{"compound": "InGaZnO₄", "space_group": "No. 10", "system": "Ga-site Hg (Hg_{Ga}), Ga and Zn ordered in rows, charge 0, spin 1/2, about Cs symmetry, nucleus: O with 1 Ga at 1.85 Å, 2 Zn at 1.95 to 2.18 Å and 1 Hg at 2.21 Å, 2.88 Å from the atom with the most spin, mean of 2 alike", "method": "HSE06", "atomic p spin population ρp (PAW sphere) [electrons]": 0.090}
{"compound": "baddeleyite (ZrO₂)", "system": "Zr-site Ti (Ti_{Zr}), charge -2, spin 1, about C1 symmetry, nucleus: O with 2 Zr at 1.98 to 2.06 Å and 1 Ti at 2.15 Å, 2.15 Å from the atom with the most spin", "method": "HSE06", "atomic p spin population ρp (PAW sphere) [electrons]": -0.004}
{"compound": "beta-Si₃N₄", "system": "Si vacancy (V_{Si}), charge -3, spin 1/2, about Cs symmetry, nucleus: N with 3 Si at 1.73 Å, 2.81 Å from the atom with the most spin", "method": "HSE06", "atomic p spin population ρp (PAW sphere) [electrons]": 0.009}
{"compound": "alpha-Al₂O₃", "space_group": "No. 167", "system": "Al-site La (La_{Al}), charge +1, spin 1/2, about C1 symmetry, nucleus: O with 4 Al at 1.88 to 2.22 Å and 1 O at 2.08 Å, with the most spin", "method": "HSE06", "atomic p spin population ρp (PAW sphere) [electrons]": 0.433}
{"compound": "alpha-quartz SiO2", "space_group": "P3221", "system": "Se on O's site, charge -1, spin 1/2, about C1 symmetry, nucleus: O with 2 Si at 1.58 to 1.67 Å, 1.67 Å from the atom with the most spin", "method": "HSE06", "remark": "this charge is never the stable one", "atomic p spin population ρp (PAW sphere) [electrons]": 0.005}
{"compound": "monoclinic HfO2", "space_group": "P21/c", "system": "interstitial Ni, charge +1, spin 1/2, about Ci symmetry, nucleus: O with 1 Ni at 1.99 Å and 3 Hf at 2.11 to 2.16 Å, 1.99 Å from the atom with the most spin, mean of 2 alike", "method": "HSE06", "atomic p spin population ρp (PAW sphere) [electrons]": 0.028}
{"compound": "wurtzite AlN", "space_group": "No. 186", "system": "Al-site As (As_{Al}), charge -3, spin 1/2, about C1 symmetry, nucleus: N with 4 Al at 1.81 to 2.04 Å, 2.42 Å from the atom with the most spin", "method": "HSE06", "remark": "this charge is never the stable one", "atomic p spin population ρp (PAW sphere) [electrons]": 0.022}
{"compound": "sinoite (Si₂N₂O)", "system": "O-H pair (O_{N}–Hᵢ), charge +1, spin 1/2, about C1 symmetry, nucleus: N with 3 Si at 1.72 to 1.73 Å, 2.52 Å from the atom with the most spin", "method": "HSE06", "remark": "this charge is never the stable one", "atomic p spin population ρp (PAW sphere) [electrons]": 0.023}
{"compound": "wurtzite GaN", "space_group": "P63mc", "system": "interstitial N, charge +2, spin 1/2, about C1 symmetry, nucleus: N with 1 N at 1.18 Å and 2 Ga at 2.12 to 2.17 Å, part of the defect and with the most spin", "method": "HSE06", "atomic p spin population ρp (PAW sphere) [electrons]": 0.383}
{"compound": "wurtzite ZnO", "space_group": "No. 186", "system": "F-N pair (F_{O}–N_{O}), charge +1, spin 1/2, about Cs symmetry, nucleus: O with 4 Zn at 1.97 to 1.99 Å, 3.16 Å from the atom with the most spin, mean of 2 alike", "method": "HSE06", "atomic p spin population ρp (PAW sphere) [electrons]": 0.043}
{"compound": "HfZrO4", "space_group": "Pc", "system": "Cu on Hf's site, polar orthorhombic phase, Hf and Zr in alternate (001) planes, charge +2, spin 3/2, about C1 symmetry, nucleus: O with 2 Zr at 2.09 Å, 1 O at 2.19 Å and 1 Hf at 2.65 Å, 3.56 Å from the atom with the most spin", "method": "HSE06", "remark": "a lower, rearranged state exists", "atomic p spin population ρp (PAW sphere) [electrons]": 0.528}
{"compound": "monoclinic Ga₂O₃", "system": "O-site P (P_{O}), charge +2, spin 1/2, on the O site with 3 Ga at a mean 1.91 Å, about C1 symmetry, nucleus: O with 3 Ga at 1.85 to 1.95 Å, 2.76 Å from the atom with the most spin", "method": "HSE06", "remark": "this charge is never the stable one", "atomic p spin population ρp (PAW sphere) [electrons]": 0.031}
{"compound": "anatase TiO₂", "system": "Ti-site Al (Al_{Ti}), charge +1, spin 1, about Cs symmetry, nucleus: Ti with 6 O at 1.85 to 2.28 Å, 2.06 Å from the atom with the most spin", "method": "HSE06", "remark": "a lower, rearranged state exists", "atomic p spin population ρp (PAW sphere) [electrons]": -0.005, "d-orbital spin population in the atom's PAW sphere [electrons]": -0.036}